First-principles data

r2SCAN predicts that Nb at the coincidence interface between Ru(0001) and bcc Ta(110) (area per solute 0.76 nm², surface cell ratio 6:5, relative rotation 19.5°, residual Ta strain 0.2% / -1.8%) (remark: this method missed its lab check; an idealized interface, with no sites tried inside the Ta; the conductor would break within itself first) has a Rice-Wang strengthening energy per solute atom (positive = strengthening, negative = embrittling), solute remaining on the Ta surface of 1.77 eV and a Δ(2γ_int), solute on the Ta fracture surface of 0.37 J/m2.
HSE06 predicts that the Hf_Si–Hf_Si pair in beta-trisilicon tetranitride (charge -1, spin 1/2, about C1 symmetry, nucleus: Si with 4 N at 1.67 to 1.77 Å, 3.07 Å from the atom with the most spin) (remark: the isotropic part lacks core polarization) has a ²⁹Si A-tensor principal component of least magnitude of -17.5 MHz, a ²⁹Si principal hyperfine coupling constant (intermediate in magnitude) of -17.8 MHz and a silicon-29 hyperfine interaction along the principal axis of strongest coupling of -23.1 MHz.
HSE06 gives Fe interstitial migration in C-type yttrium(III) oxide (path: the lowest for long-range travel, charge +3) (remark: the supercell may bias an open shell's anisotropy; not checked against measurements) a strain derivative of the migration barrier for biaxial strain in the (001) plane (tensile positive), minimum over orientations of -18 meV/%, a biaxial strain sensitivity of the activation energy for migration, (001) plane, tension positive, signed maximum over orientations of 52 meV/%, a min. dE_m/dε over orientations (uniaxial stress ∥ [110], tensile ε > 0) of -53 meV/% and a max. dE_m/dε over orientations (uniaxial stress ∥ [110], tensile ε > 0) of 77 meV/%.
TASK on r2SCAN+rVV10 geometries gives a shorted metal-ferroelectric-metal structure of Pca2_1 HfO2(001) with W(110) as top and bottom electrodes (8 cation planes thick, bcc W strained to fit the film, abrupt single-domain model, polarization counted from cubic fluorite, with 1/2 O added for each outermost cation at its top interface, polarized toward the top interface) (remark: not checked against measurements) an out-of-plane E-field in the film (negative if depolarizing) of 1.9 MV/cm.
PBEsol on HSE06 geometries gives the Ti_Ga defect in GaP (gallium(III) phosphide) (charge 0, spin 1/2, about D2 symmetry, nucleus: P with 4 Ga at 2.36 Å, 5.95 Å from the atom with the most spin, mean of 4 alike) (remark: another electronic state than HSE06's; the isotropic part lacks core polarization; in a test radical the isotropic part was over 25% off the all-electron value) an isotropic ³¹P hyperfine coupling constant of -2.00 MHz and a ³¹P dipolar HFC A_dip (A∥ = A_iso + 2A_dip) of -0.58 MHz.
RPBE//rev-vdW-DF2 predicts that the reaction CH3CH2OH* → CH2CH2OH* + H* on Ru(0001) precovered with 2.9 tmm per nm² (1.02 nm² cell, tmm: trimethylenemethane) (remark: not checked against measurements) has a surface reaction energy ΔE, each adsorbate in its own cell of 1.98 eV.
ωB97M-V/C-PCM//B3LYP-D4 gives the aqueous cleavage of the Si-N bond of SiF3-NHSiH3 (a cluster model of silicon nitride) by OH⁻ (2 further explicit waters, etchant at 1 mol/L, an alternative to the lowest path found, associative path) (remark: this method missed its lab check; ωB97M-V's Si-N barriers are far below those from measured etch rates) a Gibbs energy of activation at 25 °C taken as the largest increase from the reactants or any preceding minimum of 71.7 kJ mol⁻¹.
harmonic transition-state theory on rev-vdW-DF2 predicts that the reaction H2O* + O* → 2 OH* on Al/Rh-terminated RhAl(110) precovered with 6.9 Al(CH3) per nm² (surface cell area 1.01 nm²) (remark: this method missed its lab check on clean surfaces' barriers; the surface itself rearranges; the layer rearranges into a higher form than its reference, and a lower one may exist; an adsorbed state may be short-lived) has a lg(k_rev/s⁻¹) at 300 °C, site-normalised, unit coverages of 2.2.
r2SCAN+rVV10 predicts that a freestanding Hf0.5Zr0.5O2 membrane with (001) faces and 6 cation layers, derived from the tetragonal P42/nmc polymorph (orientation referred to a 3.6 Å × 3.6 Å × 5.2 Å cell, cation planes alternately Hf and Zr, 1 surface O per 26 Å² on each face replaced with 2 Cl apiece) (remark: not checked against measurements; it may have no barrier to the lower form; only metastable; the k-mesh can miss a band edge) has a χ (bulk CBM, two-surface average) of 4.47 eV.
HSE06 gives Rh on C's site in Si2CN4 [Aea2] (remark: less sure for a partly filled d or f shell; the carriers may be the host's own; a charge may not be stable; the host's gap may be too narrow) a triple acceptor level (2-/3-) above Ev of 4.73 eV and a triple acceptor level (2-/3-) below Ec of 1.05 eV.
RPBE ΔSCF on r2SCAN+rVV10 geometries predicts that a C atom (bonded to H and 2 C, and to W of the surface; C-C 1.45 to 1.46 Å, C-surface W 2.19 Å; one of 2 alike) of intact adsorbed pyridine on clean W(110) surface (θ = 0.88 nm⁻²) (remark: not checked against measurements) has a core-level C 1s binding-energy shift (relative to C bonded to H and 2 C in gaseous pyridine, the lower in binding energy of 2 such, after adding the adsorbate-free surface's work function) of -1.95 eV.
r2SCAN molecular dynamics gives a recoiling N atom in BN (hexagonal BN structure, bonded to 3 B, 192-atom cell at 0 K, at r2SCAN+rVV10's lattice, kicked about 3° off [0001], 88° from pointing at a bonded neighbour, on a line that passes 0.2 Å from the B atom 3.2 Å ahead) (remark: not checked against measurements) a stored defect energy after relaxation (32.6 eV PKA) of 10.12 eV and a stored defect energy after relaxation (35.7 eV PKA) of 10.13 eV.
r2SCAN gives the Zn_Si–C_Si pair in Si (elemental silicon) (minimum-energy configuration at every charge state) a double acceptor level (-/2-) above Ev of 0.48 eV, a d(ET − EV)/dp, -1/-2 level of -3 meV/GPa and a d[EC − ε(-1/-2)]/dP of -14 meV/GPa.
RPBE ΔSCF on r2SCAN+rVV10 geometries predicts that an N atom (bonded to 2 H and C, and to Mo of the surface) of intact adsorbed MeNH2 on bare Mo(110) (coverage 0.89 per nm²) (remark: not checked against measurements) has a core-level N 1s binding-energy shift (relative to N bonded to 2 H and C in gaseous MeNH2, after adding the adsorbate-free surface's work function) of -0.62 eV.
r2SCAN gives an In atom (bonded to 5 O at 2.07 to 2.49 Å) in amorphous In-Zn oxide (In:Zn = 5:1) (defect-free, quenched sample 6) (remark: such values missed their lab check, which had only other elements; a learned potential made the glass) a ¹¹⁵In quadrupolar coupling constant C_Q of 204 MHz and a quadrupolar asymmetry parameter ηQ of 0.53.
HSE06//r2SCAN+rVV10 predicts that the removal of one surface atom as GeBr2(g) on initially bare Si0.5Ge0.5(100), with buckled dimers (p(2×2)), after adsorbing 13.1 Br per nm² (1.23 nm² cell) (remark: not checked against measurements; a rebuilt layer, which a real surface needn't reach; an upper bound; one random arrangement of the alloy) has an energy required for removal at the least strongly held site found, any ligands being taken from the surface of 0.52 eV.